Calculated properties

| Crystal | Space group | Functional | Remark | Total magnetic moment per atom [μB/atom] |
|---|---|---|---|---|
| Cr4O5(OH)3 | Pm | PBE+U | - | 0.73 |
| MgMoB4 | P6/mmm | r2SCAN | - | 0.00 |
| GaVF4 | C2/m | r2SCAN | the magnetic order is undecided | 0.50 |
| Li2VO2(AsO4) | Pna21 | r²SCAN+U | - | 0.00 |